{"compound": "mercury zinc telluride Hg2ZnTe3", "space_group": "Cc", "system": "temperature: 300", "method": "Boltzmann equation in PBEsol", "remark": "without scattering by electrons", "average lattice thermal conductivity at 300 K from the Boltzmann transport equation (PBEsol) [W/mK]": 1.29, "smallest principal value of the PBEsol BTE lattice thermal conductivity tensor at 300 K [W/mK]": 1.16, "PBEsol-BTE phonon thermal conductivity anisotropy factor (maximum/minimum) at T = 300 K": 1.18}